NdNi₂Si₂ (I4/mmm, tetragonal) was studied in r²SCAN, where its formation energy equals -0.82 eV per atom.